Formula & Space group & System & Theory & Remark & Result \\
\hline
tetragonal GdKTe4 & P4/nbm, #125 & - & GGA-PBEsol & - & magnetic moment per atom 1.2 μB/atom \\
tetragonal RuLaGe & P4/nmm, #129 & (100) face, 12.9 Å thick film & HISS & - & vacuum work function 3.2 eV \\
Ba2VN3 & Cmcm & neutral Ba vacancy, 36-atom cell & r²SCAN & - & net spin magnetic moment per cell 2 Bohr magnetons; maximum spin magnetic moment on a single atom 0.344 Bohr magnetons \\
Y2NiGe & - & (010) film, about 8 Å thick (on the ordered crystal's own axes), with Fe for the outermost Ni & GGA-PBEsol & - & magnetic moment per atom 0.2 μB/atom \\
trigonal In3PSb2 & P3m1, #156 & point defect Se_P (site 2 of 2), 1 in every 6 substituted & r²SCAN & - & energy of substitution -0.4 eV \\
tetragonal AuNb2Ti5 & I4/mmm, #139 & point defect Zr_Ti (next to 8 Ti), 1 in every 20 substituted & BEEF-vdW & - & N(E) within ~0.4 eV of E_F 1.571 states/eV per atom \\
monoclinic CoSc2SiGe & C2/m, #12 & (010) face, 7.9 Å thick film & GAM & doubtful: it includes the strain energy of another functional's geometry & surface energy 2.1 J/m² \\
tetragonal Ag8Y & I4/mmm, #139 & (110) face, 18.6 Å thick film & GGA-PBEsol & - & vacuum work function 4.3 eV \\
cubic Cu3Ir4O12 & Im-3, #204 & point defect Ir_i (q = 0), 38 atoms per supercell & r²SCAN & - & N(E) within ~0.4 eV of E_F 0.604 states/eV per atom \\
rhombohedral RhIr3Y2 & R-3m, #166 & point defect Y_Rh (q = 0), vs. pure elements, 24 atoms/cell & MACE-MPA-0 (machine-learned potential) & - & defect formation enthalpy ΔH_f 1.9 eV \\
Ga2La2Mg & - & thin film exposing the (100) face, roughly 8 angstroms thick, using the ordered phase's crystallographic axes, outermost gallium atoms replaced by tin & LDA & - & N(E) within ~0.2 eV of E_F 0.896 states/eV per atom \\
tetragonal SnTi2 & I4/mmm, #139 & (001) face, 18.0 Å thick film & vdW-DF2 & - & vacuum work function 2.8 eV \\